{"formula": "wurtzite GaN with La on 8.33% of the cation sites", "case": "(0001) film at +1% biaxial strain, one quasi-random Ga44La4N48 cell", "xc": "r²SCAN", "remark": "the same calculation in r2SCAN+rVV10 missed its lab check", "high-frequency dielectric constant perpendicular to the c axis": 5.89, "high-frequency dielectric constant parallel to the c axis": 5.94}
{"formula": "alpha-SnO", "sg": "P4/nmm, No. 129", "case": "W-for-Sn substitution, growth conditions chosen to minimise the dopant's formation energy, chemical potentials of -0.73 eV (W) and 0 eV (Sn) referenced to the elements", "xc": "r²SCAN+rVV10 with HSE06 band edges", "remark": "an unsure finite-size correction; the defect may not keep this charge in a larger cell; not checked against measurements", "defect formation energy of the +3 charge state for EF at the valence band edge [eV]": 3.58}
{"formula": "deposition of solid Mo from gaseous MoO2I2 and H2 by MoO2I2 + 3 H2 → Mo + 2 H2O + 2 HI, with all other species gaseous", "xc": "ωB97M-V with measured sublimation enthalpies", "remark": "this method missed its lab check", "enthalpy of reaction at 298 K [eV]": -1.25}
{"formula": "amorphous multicomponent oxide with In, Ga and Zn cations in a mole ratio of 2:1:2", "case": "In atom (with a share of the trapped electrons; neighbours O at 2.16, 2.17, 2.20 and 2.25 Å; H at 2.32 Å; nearest metal In at 2.88 Å; 2.04 Å from the defect) at an O vacancy holding one H (charge -1; as H on metal; the missing O was bonded to 2 In, 1 Ga and 1 Zn; nearest metals Zn at 1.9 Å, In at 2.0 Å, In at 2.5 Å, Ga at 2.6 Å and Zn at 3.2 Å)", "xc": "r²SCAN", "remark": "such values missed their lab check, which had only other elements; a learned potential made the glass; metals trap two of the electrons, and in HSE06 such forms are almost never as stable as charge +1", "¹¹⁵In quadrupolar coupling constant C_Q [MHz]": 253, "asymmetry parameter η of the electric field gradient tensor": 0.36}
{"formula": "bixbyite In2O3", "sg": "Ia-3", "case": "Cr on In's site, in its lowest form at each charge", "xc": "DD-r²SCAN", "remark": "not checked against measurements", "defect relaxation volume in charge state +2 at EF = E_VBM [Å3]": -6.9, "trace of the relaxation volume tensor for q = +2, EF at the CBM [Å3]": 4.5}
{"formula": "gas-phase dissociative electron attachment e⁻ + InH2(OMe) → InH(OMe)⁻ + H", "xc": "PBE0-D3(BJ)//ωB97X-D3(BJ)", "remark": "not checked against measurements", "0 K thermochemical threshold energy [eV]": 1.05}
{"formula": "gas-phase reaction Ga(NiPr2)3 → GaH(NiPr2)2 + iPrN=CMe2", "xc": "transition-state theory on ωB97M-V//PBE0-D3(BJ)", "remark": "not checked against measurements", "log10 of the high-pressure-limit unimolecular rate constant k∞ in s⁻¹ at 200 °C": -4.4, "log10 of the high-pressure-limit unimolecular rate constant k∞ in s⁻¹ at 300 °C": -1.4, "log10 of the high-pressure-limit unimolecular rate constant k∞ in s⁻¹ at 400 °C": 0.7}
{"formula": "Al(C2H5)2Br(a) → Al(C2H5)2(a) + Br(a) on the Al-terminated (110) face of Al3Ti", "xc": "harmonic transition-state theory on optB88-vdW//rev-vdW-DF2", "remark": "the same calculation in rev-vdW-DF2 missed its lab check on barriers; only an estimate, as no saddle converged; a reactant or product has no intact minimum", "log₁₀(k_−1/s⁻¹), reverse step, per site with θ = 1 for each reacting adsorbate, T = 300 °C": 11.7}
{"formula": "a free-standing (001) film of 2 cation layers cut from polar orthorhombic (Pca21) HfO2", "case": "polar axis c, with 2 H2O taken up on each face and 1 × (H⁺ taken off on the positive face and H⁺ added on the negative face) per 26 Å² cell", "xc": "r²SCAN+rVV10", "remark": "not checked against measurements", "surface energy (mean of both faces, relative to the crystal and free H2O at 0 K) [J/m^2]": -0.18, "relative energy ΔE taking the bulk m-phase (P21/c) and isolated H2O at 0 K as zero [meV per cation]": -101.7, "parent-crystal ΔE vs. bulk monoclinic (P21/c) [meV per cation]": 44.8}
{"formula": "silicon–fluorine bond cleavage in Si(OH)3-F by H3PO4 under aqueous conditions", "case": "associative attack at 1 molar etchant, with 3 more water molecules included explicitly", "xc": "ωB97M-V/SMD//B3LYP-D4", "remark": "this method missed its lab check; the change with temperature is unreliable", "Δ‡G at 80 °C (greatest increase from the reactants or any preceding local minimum) [kJ mol⁻¹]": 82.1, "common logarithm of the transition-state theory (TST) rate per bond per second in 1 molar etchant at 80 °C": 0.7, "Δ‡G at 160 °C (greatest increase from the reactants or any preceding local minimum) [kJ mol⁻¹]": 100.6, "common logarithm of the transition-state theory (TST) rate per bond per second in 1 molar etchant at 160 °C": 0.8}
{"formula": "gaseous CF3CN⁻", "case": "doublet, anion of: trifluoroacetonitrile", "xc": "ωB97X-D3(BJ)", "Hirshfeld charge per F atom [e]": -0.13, "minimum Hirshfeld atomic charge q(C) [e]": -0.31, "highest net charge on an individual carbon atom from Hirshfeld population analysis [e]": 0.15, "Hirshfeld charge on N [e]": -0.44, "Hirshfeld spin density on each fluorine atom": 0.02, "lowest spin population on an individual carbon atom from Hirshfeld analysis": 0.14}
{"formula": "gaseous Zr(NH2)2", "case": "name: diamidozirconium", "xc": "ωB97M-V without VV10//ωB97X-D3(BJ)", "remark": "a ground state's spin is unsure; spin-contaminated", "net dipole moment [D]": 0.67}
{"formula": "bare Si(100) p(2×2) surface with tilted dimers", "case": "C atom (bonded to 2 H, O and C) of intact adsorbed EtOH, adsorbate coverage of 0.85 per nm²", "xc": "r²SCAN ΔSCF on r²SCAN+rVV10 geometries", "remark": "less sure, as electrons probably drifted into a level that the hole pulls down", "C 1s binding energy (referenced to the vacuum level of the adsorbate-free surface, calibrated to one measured line) [eV]": 292.32}
{"formula": "the reactant complex of the gas-phase insertion Ni(tmeda)Cl2 + SiH2 → Ni(SiH2Cl)(tmeda)Cl", "case": "triplet; tmeda: tetramethylethylenediamine", "xc": "ωB97X-D3(BJ)", "entropy difference ΔS vs. free reactants (298 K, 1 bar) [J/(mol K)]": -163.4, "length of the additional Ni-H bond between the two reactants [Å]": 1.77, "MBO of the extra Ni–H bond between the two reactants": 0.30, "total Hirshfeld charge of the reactant 1 fragment [e]": 0.18, "sum of atomic spin populations over the first reactant": 1.90}
{"formula": "Au at the Cu(111)/β-Si3N4(0001) coincidence interface", "case": "one solute per 0.50 nm² of interface, lattice-matched at 9:1 surface cells with a 0° twist, mismatch strain of -0.3% and -0.3% taken up by Si3N4", "xc": "r²SCAN", "remark": "not checked against measurements; an idealized interface, with no sites tried inside the Si3N4; may not be fully relaxed; the conductor would break within itself first; the fracture surfaces are metastable; includes a transfer of charge that parted faces wouldn't have", "fracture-surface segregation energy of a solute from a substitutional site in bulk Cu to the Si3N4 fracture surface, negative if bound [eV]": 0.75}
{"formula": "β-ZrF4 (100) facet", "case": "reaction Zr(NMe2)* + F* + Ga(NMe2)3(g) → Zr(NMe2)2* + GaF(NMe2)2(g) at a top Zr atom (originally bonded to 6 F), cell area 1.54 nm²", "xc": "rev-vdW-DF2//r²SCAN+rVV10", "remark": "not checked against measurements; a state may be metastable", "reaction energy of the ligand uptake step [eV]": 0.41}
{"formula": "gas-phase dissociative ionization e⁻ + InMe(OtBu) → InMe⁺ + OtBu + 2 e⁻", "xc": "ωB97M-V//ωB97X-D3(BJ)", "remark": "not checked against measurements", "0 K thermochemical threshold energy [eV]": 9.33}
{"formula": "gas-phase reaction ZrI(OMe)3 → Zr(OMe)3 + I", "xc": "a collision-limit estimate on ωB97M(2)//PBE0-D3(BJ)", "remark": "not checked against measurements", "log10 of the upper-bound first-order rate constant (s⁻¹) in the high-pressure limit at 200 °C": -22.3, "log10 of the upper-bound first-order rate constant (s⁻¹) in the high-pressure limit at 300 °C": -15.3, "log10 of the upper-bound first-order rate constant (s⁻¹) in the high-pressure limit at 400 °C": -10.4}
{"formula": "gaseous BMe(OAc)", "case": "name: (acetato)(methyl)boron", "xc": "ωB97M-V//ωB97X-D3(BJ)", "remark": "not checked against measurements", "ionization energy (adiabatic) [eV]": 6.39}
{"formula": "reaction Mo((CH3)3CN)2(NH2)* → Mo((CH3)3CN)2(NH)* + H* on Mo/N-terminated β-Mo2N(001)", "xc": "optB88-vdW//rev-vdW-DF2", "remark": "this method puts whole depositions too far uphill; the program warned about an electronic state", "reaction energy with each species adsorbed separately [eV]": -0.01}
{"formula": "Ir", "sg": "Fm-3m, No. 225", "case": "Ta on Ir's site at the intrinsic stacking fault on (111)", "xc": "r²SCAN", "remark": "not checked against measurements", "segregation energy at the site closest to the fault plane (negative = bound) [eV]": -0.334}
{"formula": "gaseous 4-methylamino-3-penten-2-one (Hacnac)", "case": "C atom (bonded to 3 H and N), isolated gas-phase molecule", "xc": "r²SCAN+rVV10", "r(C-H) [Å]": 1.09, "r(C-N) [Å]": 1.44}
{"formula": "an isolated pair of neutral Ga and Au atoms", "case": "lowest electronic state found, classical scattering by the repulsive part of the potential, by centre-of-mass energy", "xc": "scalar-relativistic Hartree-Fock", "remark": "not checked against measurements", "diffusion cross-section Q⁽¹⁾ at E = 100 eV [Å²]": 4.76, "diffusion cross-section Q⁽¹⁾ at E = 300 eV [Å²]": 3.08, "diffusion cross-section Q⁽¹⁾ at E = 1000 eV [Å²]": 1.72, "diffusion cross-section Q⁽¹⁾ at E = 3000 eV [Å²]": 0.962}
{"formula": "Mo adatom on free-standing monolayer h-BN", "xc": "dielectric-dependent range-separated hybrid r²SCAN", "remark": "the electrons may not be bound; such values missed their lab check", "charge-state transition level (−/0) referenced to the VBM [eV]": 7.07, "defect level ε(0/-1) with respect to the vacuum level [eV]": -0.78}